{"formula": "thermal ALD of Ru on Ru(0001) from Ru(tmm)(CO)3, then chd", "case": "doses: 10 Pa for 2 s then 100 Pa for 10 s, with 5 s purges, chd: 1,3-cyclohexadiene, tmm: trimethylenemethane", "xc": "a mean-field microkinetic model on r2SCAN+rVV10//rev-vdW-DF2 (worse than guessing on published processes)", "remark": "this model missed its lab check; the model has no sink for the precursor's carbon, so any that stays limits growth; no growth of Ru, with solid C favoured; that may be false, as this functional puts deposition too far uphill; not yet steady", "net Ru GPC at 100 °C [atoms/nm²]": 0.044}